{"formula": "MoNbS3Se", "sg": "Pm", "case": "nanosheet, 2-layer slab", "xc": "HSE03", "calculated E_gap [eV]": 0.0}
{"formula": "Co8Li3ZnGe4", "sg": "I4/mmm", "xc": "r2SCAN", "calculated E_gap [eV]": 0.0}
{"formula": "inverse trirutile Cr2WO6", "sg": "P42/mnm", "case": "(100) surface, 9.1 Å film", "xc": "HSE06", "remark": "not the ground state", "calculated E_gap [eV]": 1.8}
{"formula": "Cr2CoSe4", "sg": "C2/m", "case": "(0 0 1) surface, film 10.9 angstroms in thickness", "xc": "HISS", "calculated E_gap [eV]": 0.0}
{"formula": "BaPd2Zn2", "sg": "Fmmm", "xc": "HSE06", "calculated E_gap [eV]": 0.0}
{"formula": "Ga3MgBa", "sg": "I-4m2", "case": "(1 0 0) surface, film 13.5 angstroms in thickness", "xc": "HSE06", "calculated E_gap [eV]": 0.0}
{"formula": "PtTiGe2", "sg": "Pmc2_1", "case": "(0 1 0) surface, film 12.9 angstroms in thickness", "xc": "LDA", "calculated E_gap [eV]": 0.0}
{"formula": "RhRu5", "sg": "C2/m", "case": "(1 0 0) surface, film 12.3 angstroms in thickness", "xc": "MGGAC", "calculated E_gap [eV]": 0.0}